r2SCAN+rVV10 gives NaPb2SbTe4 (space group C2/m, No. 12) a magnetic moment of 0.00 μB/atom.

r2SCAN+rVV10 gives Na2TeO3 (sodium tellurate(IV)) (space group Cc, No. 9) a magnetic moment of 0.00 μB/atom.

r²SCAN predicts that KBa2Au3 (space group P-3m1, No. 164) has a magnetic moment of 0.00 μB/atom.

r²SCAN predicts that Rh2Sb (space group Fm-3m, No. 225) has a magnetic moment of 0.00 μB/atom.

r²SCAN predicts that KBeAs (space group P63/mmc, No. 194) has a magnetic moment of 0.00 μB/atom.

r²SCAN predicts that BaPd2BiSb (space group P4/nmm, No. 129) has a magnetic moment of 0.00 μB/atom.

r²SCAN gives In7GeIrO8 (space group F-43m, No. 216) a magnetic moment of 0.00 μB/atom.

LDA predicts that NaBi2H2I (space group P-3m1, No. 164) has a magnetic moment of 0.00 μB/atom.